* Al1 Rh1 (Pm-3m), Mg_Al defect, chemical-potential range limited by precipitation of the pure elements or by vacancies forming spontaneously, without other compounds as competing phases: r2SCAN meta-GGA (remark: not checked against measurements) solution energy (Rh-rich, Mg from bulk Mg) -1.58 eV, solution energy (Al-rich, Mg from bulk Mg) 0.20 eV
* Al(CH3)2Cl on the Al/Ir-terminated (110) surface of IrAl at an initial F coverage of 9.8 atoms nm⁻², A = 1.02 nm²: optB88-vdW//rev-vdW-DF2 (remark: the same calculation in rev-vdW-DF2 missed its lab check on clean surfaces; the surface itself rearranges; the layer rearranges into a higher form than its reference, and a lower one may exist; an adsorbed state may be short-lived; it may split as it lands; the layer has a lower arrangement that the search missed; the search may have missed a lower arrangement of the layer; may include a further rebuilding of the surface) adsorption energy (negative if bound) -2.43 eV, change in adsorption energy from the clean surface (positive if weaker) -0.56 eV
* Mo(110) (clean surface), Cl atom (in Cl2Nb; bonded to Nb, and to Mo of the surface; one of 2 alike) of reacted NbCl5 (split into Cl2Nb (on Mo) and 3 × Cl (on Mo)), surface coverage 0.89 nm⁻²: PBEsol ΔSCF on r2SCAN+rVV10 geometries (remark: its lab check passed, but had no case like this; other products may be lower) core-level Cl 2p3/2 binding energy (from the Fermi level, calibrated to one measured line) 199.05 eV
* bare TiN (100) substrate, N atom (bonded to 2 C and Sn, and to Ti of the surface) of intact adsorbed Sn(NMe2)4, surface coverage 0.86 nm⁻²: RPBE ΔSCF on r2SCAN+rVV10 geometries (remark: its lab check passed, but had no case like this; at best metastable, as a reacted form is lower) core-level N 1s binding energy (from the Fermi level, calibrated to one measured line) 399.61 eV, core-level N 1s binding-energy shift (relative to the substrate's own line) 2.39 eV
* alpha-Al2O3 (R-3c), Ta_Al defect, charge -3, spin 1/2, about C1 symmetry, nucleus: Al with 4 O at 1.80 to 2.12 Å, 2.67 Å from the atom with the most spin: PBEsol on HSE06 geometries (remark: this charge is never the stable one) quadrupole coupling eQVzz/h of ²⁷Al 8.95 MHz, net spin on the atom (in its Voronoi cell) 0.048 electrons
* cubic Y2O3, Ca_Y–Zr_Y center, charge +1, spin 1/2, on the Y site with 6 O at a mean 2.28 Å and the Y site with 6 O at a mean 2.28 Å, about C1 symmetry, nucleus: O with 3 Y at 2.24 to 2.29 Å and 1 Ca at 2.35 Å, 2.95 Å from the atom with the most spin: HSE06 hybrid DFT principal ¹⁷O hyperfine value (smallest in size) 1.63 MHz, principal ¹⁷O hyperfine value (middle in size) 1.68 MHz, principal ¹⁷O hyperfine value (largest in size) -11.4 MHz, core-polarization part of the isotropic ¹⁷O hyperfine coupling 3.56 MHz
* Ga2O3 with an amorphous structure, O atom (bonded to 3 Ga; 2.83 Å from the defect) at an O vacancy holding one H (charge +1; as H on metal; the missing O was bonded to 3 Ga; nearest metals Ga at 1.8 Å, Ga at 2.1 Å, Ga at 2.4 Å, Ga at 3.2 Å and Ga at 3.5 Å): HSE06 on r2SCAN geometries (remark: such values missed their lab check; a learned potential made the glass) quadrupole coupling C_Q of ¹⁷O 4.37 MHz
* O at an interstitial site near the interface between (001)-oriented silicon and its SiO2 overlayer in model 3, z = 2.4 Å into a-SiO2 (z = 0 at interface 1), nearest bonded atoms 2 Si at q = 0 and 2 Si at q = -2: HSE06 hybrid DFT (remark: one site in one model; the defect moves or rebonds away from this site; its depth differs with its charge; this method missed its lab check) transition level above valence band of Si (0/-1) 0.47 eV, transition level below conduction band of Si (0/-1) 0.65 eV, transition level above valence band of amorphous SiO2 (0/-1) 4.27 eV, transition level below conduction band of amorphous SiO2 (0/-1) 3.20 eV, transition level above valence band of Si (-1/-2) 1.03 eV, transition level below conduction band of Si (-1/-2) 0.10 eV
* 2H-WSe2 (P63/mmc) with S on 6.25% of the Se sites (2.0×10²¹ cm⁻³), bulk layered crystal, periodic array of neutral dopants, at the undoped r2SCAN+rVV10 lattice, no spin-orbit coupling: HSE06 on r2SCAN+rVV10 geometries (remark: not checked against measurements) energy of the conduction valley at 0.25 of the way from K to H relative to the band edge (undoped host) 0.259 eV, change on doping in the energy of the conduction valley at 0.25 of the way from K to H relative to the band edge -0.040 eV, depth of the valence valley at K below the valence band edge (undoped host) 0.192 eV, change on doping in the depth of the valence valley at K below the valence band edge 0.038 eV
* α-cristobalite SiO2 cut along the (101) plane and hydroxylated to 4.9 Q³ Si–OH groups per nm², etch step (*O)3SiF + HF(g) + H2O(g) → (*O)2SiF2 + *OH + H2O(g) (HF breaking the Si-O back bond, with H2O as the proton's relay; biaxially strained by +2%), in-plane cell area of 1.70 nm²: rev-vdW-DF2//r2SCAN+rVV10 (remark: not checked against measurements) co-adsorption energy of both molecules before reaction (negative if bound) -1.25 eV, reaction energy (from the separated reactants to the separated products) 0.02 eV, reaction energy (from the separated reactants to the separated products, at the best site found) -0.34 eV, reaction energy (from the separated reactants to the adsorbed products, before desorption) -0.54 eV
* c-BN, Mo hopping between interstitial positions, path: the lowest for long-range travel, charge +2: HSE06 hybrid DFT (remark: a rival form or path lies close; not checked against measurements) migration volume (positive if pressure raises the barrier) -3.3 Å³, slope of the migration barrier with tensile biaxial strain in the (001) plane (minimum over orientations) 71 meV/%, slope of the migration barrier with tensile biaxial strain in the (001) plane (maximum over orientations) 209 meV/%, slope of the migration barrier with tensile strain under uniaxial stress along [110] (minimum over orientations) -30 meV/%, slope of the migration barrier with tensile strain under uniaxial stress along [110] (maximum over orientations) 230 meV/%
* a layer of atomic F on the W(110) surface, 10.5 F atoms/nm²: BEEF-vdW on rescaled rev-vdW-DF2 geometries (remark: the same calculation in rev-vdW-DF2 missed its lab check on pure metals) mean adsorption energy per F atom (F taken from gaseous HF minus ½ H2, negative if exothermic) -1.18 eV